Simulation summary

We ran rev-vdW-DF2 on NEtMe2 adsorbed on bare Cu(111) (undissociated, 1.14 molecules/nm²) and found that its shortest interfacial N-Cu bond, adsorbate N to substrate Cu is 2.28 angstrom.